Computed values

* ordered Al0.5In0.5Sb (P-4m2, #115): rev-vdW-DF2 (remark: doubtful: it includes the strain energy of another functional's geometry) InSb–AlSb mixing energy (F-43m endmembers as reference) 9.038 meV per atom